DFT results

* zirconium orthogermanate (ZrGeO₄) in #12, (100) facet, 16.9 Å slab: HSE06@PBE ionization potential 8.1 eV
* SrGeTeS6 in P312, (11-20) surface, 12.7 Å film: HSEsol (remark: doubtful: the cells may differ in a second way, such as a distortion that only some of them made, so their differences needn't come from the stated change) ionization potential 7.0 eV